DFT results

With ωB97M-V/SMD//B3LYP-D4, we obtain for the fourth transition state in the aqueous cleavage of the Si-N bond of Si(NH2)2F-NHSiH3 (a cluster model of silicon nitride) by H3PO4 (6 further explicit waters, etchant at 1 mol/L, associative path; at this point: H transfer) a Si–N(leaving group) Wiberg bond index of 0.59, an IAO partial charge of the central Si of 1.79 e and a leaving N atom charge (IAO) of -1.08 e.

Calculations on the second intermediate in the H3PO4-assisted hydrolysis of the Si–N bond of Si(OH)3-N(SiH3)2 (silicon nitride cluster model) in aqueous solution (3 further explicit waters, etchant at 1 mol/L, associative path; at this point: adduct) with ωB97M-V/SMD//B3LYP-D4 yield a Si–N(leaving group) Wiberg bond index of 0.34, an IAO partial charge of the central Si of 1.85 e and a leaving N atom charge (IAO) of -1.10 e.

Calculations on the third transition state in the aqueous cleavage of the Si-N bond of Si(NHSiH3)2(OH)-NHSiH3 (a cluster model of silicon nitride) by H3PO4 with H3O⁺ (3 further explicit waters, etchant at 1 mol/L, its parts already together, associative path; at this point: Si-N breaks) with ωB97M-V/SMD//B3LYP-D4 yield a Si–N(leaving group) Wiberg bond index of 0.13, an IAO partial charge of the central Si of 1.84 e and a leaving N atom charge (IAO) of -1.00 e.

With ωB97M-V/SMD//B3LYP-D4, we obtain for the fifth intermediate in the aqueous cleavage of the Si-N bond of Si(NH2)3-NH2 (a cluster model of silicon nitride) by H3PO4 with H3O⁺ (3 further explicit waters, etchant at 1 mol/L, its parts already together, associative path; at this point: adduct) a Si–N(leaving group) Wiberg bond index of 0.67, an IAO partial charge of the central Si of 1.72 e and a leaving N atom charge (IAO) of -0.99 e.

With ωB97M-V/SMD//B3LYP-D4, we obtain for the second intermediate in the aqueous cleavage of the Si-N bond of Si(NH2)2-NH in the ring Si(NH2)2NH(SiH2NH) (a cluster model of silicon nitride) by acid hydrolysis with H3O⁺ (3 further explicit waters, etchant at 1 mol/L, associative path; at this point: adduct) a Si–N(leaving group) Wiberg bond index of 0.59, an IAO partial charge of the central Si of 1.72 e, a leaving N atom charge (IAO) of -1.18 e and a Wiberg bond index (WBI) for the new Si-O bond of 0.63.

Calculations on the second TS along the Si-N cleavage path for the reaction of HF with the silicon nitride model cluster Si(NH2)2F-NHSiH3 (solvent: water) (2 further explicit waters, etchant at 1 mol/L, associative path; at this point: Si-O forms and 2 H transfers) with ωB97M-V/SMD//B3LYP-D4 yield a Si–N(leaving group) Wiberg bond index of 0.67, an IAO partial charge of the central Si of 1.84 e, a leaving N atom charge (IAO) of -1.20 e and a Wiberg bond index of the forming Si–O bond of 0.33.

With ωB97M-V/SMD//B3LYP-D4, we obtain for the first transition state in the aqueous cleavage of the Si-N bond of Si(OH)3-NH2 (a cluster model of silicon nitride) by HF (3 further explicit waters, etchant at 1 mol/L, associative path; at this point: Si-F forms) a Si–N(leaving group) Wiberg bond index of 0.51, an IAO partial charge of the central Si of 1.90 e, a leaving N atom charge (IAO) of -0.78 e and a Wiberg bond index of the forming Si–F bond of 0.15.

With ωB97M-V/SMD//B3LYP-D4, we obtain for the third transition state in the aqueous cleavage of the Si-N bond of Si(OH)3-NH2 (a cluster model of silicon nitride) by acid hydrolysis with H3O⁺ (4 further explicit waters, etchant at 1 mol/L, associative path; at this point: Si-N breaks) a Si–N(leaving group) Wiberg bond index of 0.17, an IAO partial charge of the central Si of 1.92 e and a leaving N atom charge (IAO) of -0.83 e.

With ωB97M-V/SMD//B3LYP-D4, we obtain for the first intermediate in the aqueous cleavage of the Si-N bond of Si(OH)3-NHSiF3 (a cluster model of silicon nitride) by OH⁻ (3 further explicit waters, etchant at 1 mol/L, associative path; at this point: adduct) a Si–N(leaving group) Wiberg bond index of 0.55, an IAO partial charge of the central Si of 1.84 e and a leaving N atom charge (IAO) of -1.22 e.

Calculations on the second intermediate in the aqueous cleavage of the Si-N bond of Si(NH2)2F-NHSiH3 (a cluster model of silicon nitride) by acid hydrolysis with H3O⁺ (4 further explicit waters, etchant at 1 mol/L, associative path; at this point: adduct) with ωB97M-V/SMD//B3LYP-D4 (remark: a structure keeps a stray imaginary mode) yield a Si–N(leaving group) Wiberg bond index of 0.77, an IAO partial charge of the central Si of 1.82 e, a leaving N atom charge (IAO) of -1.19 e and a Wiberg bond index (WBI) for the new Si-O bond of 0.64.

With ωB97M-V/SMD//B3LYP-D4, we obtain for the third intermediate in the aqueous cleavage of the Si-N bond of Si(NH2)3-NHSiF3 (a cluster model of silicon nitride) by HF (3 further explicit waters, etchant at 1 mol/L, associative path; at this point: adduct) a Si–N(leaving group) Wiberg bond index of 0.57, an IAO partial charge of the central Si of 1.77 e and a leaving N atom charge (IAO) of -1.21 e.

With ωB97M-V/SMD//B3LYP-D4, we obtain for the fifth transition state in the aqueous cleavage of the Si-N bond of SiF3-N(SiH3)2 (a cluster model of silicon nitride) by H2PO4⁻ (3 further explicit waters, etchant at 1 mol/L, associative path; at this point: H transfer) (remark: the vibrations don't confirm a saddle) a Si–N(leaving group) Wiberg bond index of 0.43, an IAO partial charge of the central Si of 1.93 e and a leaving N atom charge (IAO) of -1.10 e.